DFT results

optB88-vdW//rev-vdW-DF2 predicts that adsorbed HI on Ru(0001) bearing 0.6 preadsorbed 4-isopropyltoluene (p-cymene) molecules per nm² (1.59 nm² cell, cymene: p-cymene) (remark: the same calculation in rev-vdW-DF2 missed its lab check on clean surfaces; an adsorbed state may be short-lived) has an adsorption energy E_ads (negative = bound) of -0.78 eV.

RPBE//rev-vdW-DF2 gives CH3OH adsorbed on Mo(110) precovered with 1.1 PhMe per nm² (cell cross-section 1.75 nm^2) (remark: the same calculation in rev-vdW-DF2 missed its lab check on clean surfaces) an adsorption energy E_ads (negative = bound) of -0.15 eV.

RPBE//rev-vdW-DF2 gives O2 adsorbed on Rh(211) precovered with 1.7 hfac per nm² (1.78 nm² cell, hfac: hexafluoroacetylacetonate) (remark: the same calculation in rev-vdW-DF2 missed its lab check on clean surfaces; the layer has a lower arrangement that the search missed; the search may have missed a lower arrangement of the layer) an adsorption energy E_ads (negative = bound) of -1.25 eV.

RPBE//rev-vdW-DF2 predicts that Ni(Me-amd)2 adsorbed on Ni/Si-terminated NiSi(111) precovered with 3.9 I per nm² (1.54 nm² cell, Me-amd: N,N'-dimethylacetamidinate) (remark: the same calculation in rev-vdW-DF2 missed its lab check on clean surfaces; the surface itself rearranges; the layer rearranges into a higher form than its reference, and a lower one may exist; an adsorbed state may be short-lived; it may split as it lands) has an adsorption energy E_ads (negative = bound) of -0.22 eV and an adsorption energy penalty vs. the clean surface (positive = weaker binding) of 2.13 eV.

RPBE//rev-vdW-DF2 predicts that an adsorbed iodine atom on an iridium (111) surface already bearing 3.1 acetylacetonate groups per square nanometer (1.61 nm² cell, acac: acetylacetonate) (remark: the same calculation in rev-vdW-DF2 missed its lab check on clean surfaces; the layer has a lower arrangement that the search missed; the search may have missed a lower arrangement of the layer) has an adsorption energy E_ads (negative = bound) of -1.29 eV.